Cu6CaAs2 in P4/mmm, tetragonal, neutral As interstitial, 36-atom cell, from the pure elements | DFT-r2SCAN | ΔE_f 1.23 eV
InNi2FeC in P4/mmm, tetragonal, neutral In-on-Fe antisite defect, 30-atom cell, from the pure elements | DFT-HSE06 (remark: not the ground state; doubtful: it includes the strain energy of another functional's geometry) | ΔE_f 2.62 eV
Al2MgSe4 in I-4, tetragonal, neutral missing Mg atom, 35-atom cell, from the pure elements | DFT-HSE06 (remark: doubtful: it includes the strain energy of another functional's geometry) | ΔE_f 5.44 eV
CuCoTi2 in P4mm, tetragonal, neutral missing Co atom (site 1 of 3), 48-atom cell, from the pure elements | GAM (remark: doubtful: it includes the strain energy of another functional's geometry) | ΔE_f 2.48 eV
RuTaGe in P-6m2, hexagonal, neutral missing Ru atom, 36-atom cell, from the pure elements | SevenNet-l3i5 (machine-learned potential) | ΔE_f 1.21 eV
BaPbF6 in R-3m, neutral H interstitial, 24-atom cell, from the pure elements | DFT-PBEsol | ΔE_f -0.30 eV
KHgC2N2I in Cmcm, neutral I-on-Hg antisite, 28-atom cell, from the pure elements | r2SCAN+rVV10 | ΔE_f 2.26 eV
Ti3ZrHfN5 in I4mm, tetragonal, neutral missing Ti atom (site 1 of 3), 50-atom cell, from the pure elements | DFT-r2SCAN | ΔE_f 2.04 eV